Computed values

4H-silicon carbide, antisite silicon on the carbon sublattice adjacent to titanium replacing silicon, 4H polytype, charge +1, spin 1/2, on the quasi-cubic site of C and the quasi-cubic site of Si, about C3v symmetry, nucleus: C with 4 Si at 1.88 to 1.89 Å, 3.31 Å from the atom with the most spin, mean of 3 alike by PBEsol on HSE06 geometries -> carbon-13 contact hyperfine coupling 6.21 MHz, ¹³C anisotropic hyperfine parameter b (A∥ = a + 2b) 2.87 MHz, net unpaired spin inside the atomic Voronoi polyhedron 0.027 electrons
C (Fd-3m), vanadium (V, which isn't a vacancy) on C's site, charge 0, spin 1/2, about D2d symmetry, nucleus: C with 4 C at 1.54 to 1.56 Å, 2.96 Å from the atom with the most spin, mean of 8 alike by hybrid DFT (HSE06) -> carbon-13 contact hyperfine coupling 0.09 MHz, ¹³C anisotropic hyperfine parameter b (A∥ = a + 2b) 0.82 MHz, net unpaired spin inside the atomic Voronoi polyhedron 0.001 electrons, N_p↑ − N_p↓ in the atom's PAW sphere -0.001 electrons